Simulation summary

VSbO5 [C2/c] was studied in r²SCANh, where its calculated minimum direct energy gap equals 3.32 eV, its calculated fundamental gap including spin–orbit effects equals 3.32 eV, its mass density equals 4.20 g/cm³ and its E_hull (compound itself excluded from the hull) equals -29 meV atom⁻¹.
Within r²SCAN+rVV10, Si4AsTe5 [Immm] (remark: with most of the surface rearranged) is found to have an elongation of the equilibrium crystal shape of 2.68, a degree of flatness of the equilibrium particle shape of 1.22, a surface area fraction of the dominant form on the equilibrium crystal shape of 83 %, a Wulff-shape surface energy Σγ_hkl A_hkl/ΣA_hkl of 0.14 J/m2, a ΔEf (5 nm particle) of 0.266 eV/atom and a degree of sphericity of the equilibrium crystal habit of 0.74.
κ-phase Hf9W4Co was studied in r2SCAN meta-GGA, where its mass density equals 14.52 g/cm³, its E_hull (compound itself excluded from the hull) equals 16 meV atom⁻¹, its energy of cohesion equals 6.82 eV/atom and its N(EF) equals 0.93 per eV per atom.
Within r2SCAN meta-GGA, scheelite-type sodium yttrium molybdate [I-4] is found to have a mass density of 4.74 g/cm³, an E_hull (compound itself excluded from the hull) of -29 meV atom⁻¹ and an energy of cohesion of 5.89 eV/atom.
a (0001)-oriented Bi4P2Te3 surface [P-3m1] was studied in r²SCAN+rVV10, where its ionization potential (IP) equals 5.27 eV.
Within r2SCAN meta-GGA, Sc3OsC4 [Immm] is found to have a net magnetic moment μ of 0.00 μB per atom.
Within a fit to the RPA's screening (on r²SCAN's bands), CaBiO2Cl [P21/m] is found to have a screening parameter μ of 1.28 Å⁻¹.
Interstitial Ag in beta-CdP2 [P43212] was studied in the study of a defect (r²SCAN, against HSE06's band edges), where its formation energy of the defect with the Fermi level at mid-gap, under growth conditions that favour it equals 1.42 eV and its energy to form the interstitial from its elemental reservoir at a mid-gap Fermi level equals 1.42 eV.
a (0001)-oriented CaNi2Ge surface [P63/mmc] (non-spin-polarized) was studied in r2SCAN meta-GGA, where its E_surf equals 1.11 J/m2.
Na2SnSi3O9 [P63/m] was studied in the study of doping limits (r²SCAN, against HSE06's band edges), where its depth of the n-type pinning level below the bottom of the conduction band equals 1.36 eV.
indium antimonate [Cmmm] was studied in r²SCAN+rVV10, where its atomic volume equals 12.2 Å³/atom.
Within r2SCAN meta-GGA, a (100)-oriented Ti6PtZn surface [Pm-3] (remark: on the Ti2Zn side of (100), next to Ti, at a higher saddle than the lowest, with the bond at 1.21 Å) is found to have an ETS for N2 dissociation in r2SCAN of -1.301 eV.